Simulation summary

| compound | functional | remark | log10 of the forward rate constant in s⁻¹ (200 °C) | log10 of the forward rate constant in s⁻¹ (300 °C) | log10 of the forward rate constant in s⁻¹ (400 °C) | log10 of the backward rate constant in s⁻¹ (300 °C, per site at unit coverages) |
|---|---|---|---|---|---|---|
| CCHCHC(CH)CHC* fragmentation step giving CCHCHCCHC* + CH* on an Ru(0001) slab | harmonic transition-state theory on optB88-vdW//rev-vdW-DF2 | the same calculation in rev-vdW-DF2 missed its lab check on barriers | 8.0 | 8.9 | 9.6 | 4.1 |